Simulation summary

Crystal; Symmetry; Case; Theory; Result
Au2Na2Te4Th; C2/m; -; PBEsol; "mean nearest-neighbor separation 2.848 Å; cell length b 4.468 Å; unit-cell edge length c 6.981 Å"
Cu2GaInTi2; P-6m2; on the lattice of Ti2Pd2InGa; r2SCAN; "mean nearest-neighbor separation 2.630 Å; mean distance d_avg of the 11 nearest atoms from the Cu site 2.821 Å"
AgHSZn; R-3m; on the lattice of NaZnSH; r2SCAN; "mean nearest-neighbor separation 2.079 Å; mean distance d_avg of the 6 nearest atoms from the Ag site 2.607 Å"
AgIrS2; R-3m; on the lattice of NaIrS2; HSE06; "mean nearest-neighbor separation 2.513 Å; mean distance d_avg of the 6 nearest atoms from the Ag site 2.858 Å"
Ti3Mn2Pd; P4/mmm; on the lattice of Hf3Mn2Pd; r2SCAN; "mean nearest-neighbor separation 2.704 Å; mean first-shell distance ⟨R⟩ for the Ti site 2.919 Å"
TlAsF6; R-3; +3% biaxial strain in the (11-20) plane, other dimensions held; r2SCAN; "mean nearest-neighbor separation 1.898 Å; shortest As nearest-neighbour distance 1.742 Å; longest As bond length in the first coordination shell 1.745 Å"
Al3Bi3Cd3S2Se; Cm; on the lattice of Cd3Ga3Bi3SeS2; r2SCAN; "mean nearest-neighbor separation 2.507 Å; mean first-shell distance ⟨R⟩ for the Al site 2.519 Å"
In5Sr; P6/mmm; +3.38% shear strain between [11-20] and [0001]; r2SCAN; "mean nearest-neighbor separation 3.152 Å; shortest In nearest-neighbour distance 3.005 Å; longest In bond length in the first coordination shell 3.934 Å"
Ni2AgSn; P63/mmc; on the lattice of Ni2InSn; r2SCAN; "mean nearest-neighbor separation 2.600 Å; mean distance d_avg of the 8 nearest atoms from the Ag site 2.779 Å"
S2Se2WZr; P3m1; on the lattice of WVS2Se2; r2SCAN+D3(BJ); "mean nearest-neighbor separation 2.485 Å; mean distance d_avg of the 6 nearest atoms from the Zr site 2.549 Å"
AgVZn2; P4/mmm; on the lattice of VAgAl2; r2SCAN; "mean nearest-neighbor separation 2.727 Å; mean distance d_avg of the 12 nearest atoms from the Zn site 2.778 Å"
CuFr5O2Te; P4/mmm; -3% biaxial strain in the (110) plane, other dimensions held; HSE06; "mean nearest-neighbor separation 2.707 Å; shortest Cu nearest-neighbour distance 1.786 Å; longest Cu bond length in the first coordination shell 1.786 Å"
AsCdPPb; I2_12_12_1; on the lattice of CdSnPAs; r2SCAN; "mean nearest-neighbor separation 2.565 Å; mean distance d_avg of the 4 nearest atoms from the Pb site 2.627 Å"
N4Ti4Zr; I4/m; on the lattice of Hf4ZrN4; PBEsol; "mean nearest-neighbor separation 2.076 Å; mean distance d_avg of the 5 nearest atoms from the Ti site 2.212 Å"
InSc2Zn; P4/mmm; +4.5% shear strain between [100] and [001]; r2SCAN; "mean nearest-neighbor separation 2.892 Å; shortest Zn nearest-neighbour distance 2.847 Å; longest Zn bond length in the first coordination shell 2.940 Å"
Cd2Mg3Rh; P4/mmm; on the lattice of Mg3RhAg2; PBEsol; "mean nearest-neighbor separation 2.747 Å; mean distance d_avg of the 14 nearest atoms from the Cd site 3.035 Å"
GeO4Ti; I-4m2; -3% biaxial strain in the (001) plane, other dimensions held; HSE06; "mean nearest-neighbor separation 1.850 Å; shortest Ge nearest-neighbour distance 1.835 Å; longest Ge bond length in the first coordination shell 1.881 Å"
AgSO4; P-1; +3% biaxial strain in the (010) plane, other dimensions held; r2SCAN; "mean nearest-neighbor separation 1.594 Å; shortest S nearest-neighbour distance 1.471 Å; longest S bond length in the first coordination shell 1.499 Å"
platinum digermanide (PtGe2); Pnnm; +3.6% uniaxial strain along [001], other dimensions held; r2SCAN; "mean nearest-neighbor separation 2.534 Å; shortest Ge nearest-neighbour distance 2.533 Å; longest Ge bond length in the first coordination shell 2.552 Å"
CuFr5O2Po; P4/mmm; +1.5% uniaxial strain along [110], other dimensions held; r2SCAN; "mean nearest-neighbor separation 2.782 Å; shortest O nearest-neighbour distance 1.791 Å; longest O bond length in the first coordination shell 1.791 Å"
Cd2MgSe4Zn; R3m; on the lattice of MgCd2ZnS4; HSE06; "mean nearest-neighbor separation 2.454 Å; mean distance d_avg of the 4 nearest atoms from the Se site 2.479 Å"
MgLuAlO4; Imma; +2% uniaxial strain along [010], other dimensions held; r2SCAN; "mean nearest-neighbor separation 1.994 Å; shortest Al nearest-neighbour distance 1.930 Å; longest Al bond length in the first coordination shell 2.016 Å"
AuCNiY2; P4/mmm; on the lattice of Y2NiCuC; r2SCAN; "mean nearest-neighbor separation 2.323 Å; mean distance d_avg of the 8 nearest atoms from the Au site 3.061 Å"
Ac4SSe3Te2; Cm; +1% uniaxial strain along [010], other dimensions held; PBEsol; "mean nearest-neighbor separation 3.077 Å; shortest S nearest-neighbour distance 2.941 Å; longest S bond length in the first coordination shell 3.009 Å"